{"formula": "HgWO4", "sg": "I41/a", "xc": "HSE06", "mean electron mass [m_e]": 0.58}